DFT results

a-InGaZnO4 (cooling rate 270 K/ps), H atom (neighbours Ga at 1.67 Å (which has 5 O), Zn at 1.79 Å (3 O); nearest O at 2.52 and 2.63 Å) at an O vacancy holding one H (charge +1; as H on metal; the missing O was bonded to 1 In, 1 Ga and 2 Zn; nearest metals Ga at 1.9 Å, In at 2.2 Å, Zn at 2.3 Å, Zn at 2.5 Å and Zn at 3.6 Å); HSE06 on r2SCAN geometries (remark: such values missed their lab check, which had only other elements; a learned potential made the glass; includes a lasting rearrangement of the glass); quadrupole coupling C_Q of ²H: 0.077 MHz; field-gradient asymmetry η: 0.08